## triclinic SnTlAgCl5F in P1
optB88-vdW results
remark: doubtful
m_h* (harmonic average over directions): 5.443 m₀

## tetragonal LuOI in P4/nmm
r2SCAN+D4 results
theoretical min. direct gap: 4.043 eV

## cubic InBa2PO6 in Fm-3m, +2.25% isotropic strain within the (001) plane
LDA results
lowest zone-centre optic mode frequency (negative when imaginary): 118.6 cm⁻¹

## triclinic Cs2SeSO5 in P1
r2SCAN results
static dielectric constant: 5.7